Computed values

La4MgAgPb2 in P4/mmm, 3 + 3 superlattice by DFT-HSE06 => volume per atom 30.8 A^3/atom